Simulation summary

Task: estimate the rev-vdW-DF2 result for a sheet of ordered GeS0.5Se0.5 (Pmc2_1) (1L nanosheet).
Answer: mean distance to the nearest neighbour 2.468 Å, height between the outermost atoms 2.504 Å, lattice constant a 3.831 Å and lattice constant b 4.283 Å

Q: What does DFT-PBE give for the (10-10) surface of NiAs-type RhBi (P63/mmc) (7.2 Å film)?
A: The mean distance to the nearest neighbour is 2.719 Å, the distance between the film's outermost nuclei is 5.731 Å and the shortest distance between two atoms is 2.694 Å.